Calculated properties

formula, symmetry, system, theory, formation energy [eV]
delafossite silver indium oxide, R-3m, "neutral vacancy on the Ag sublattice (V(Ag)), 28-atom cell, from the pure elements", PBE, 1.38